{"formula": "cubic ZrC", "expt.": "C44 = 159.3 GPa (single crystal, 298 K, carbon-deficient, ZrC0.89 to ZrC0.94), Poisson's ratio = 0.196, longitudinal speed of sound = 8.24 km/s (298 K), Debye temperature = 700 K (from elastic constants, per gram-atom basis, average or preferred value)", "xc": "PBE", "elastic stiffness c44 [GPa]": 155.0, "νH": 0.204, "isotropic aggregate VP [km/s]": 8.222, "transverse acoustic velocity vT in polycrystalline form [km/s]": 5.016, "θD from elastic constants [K]": 701.6}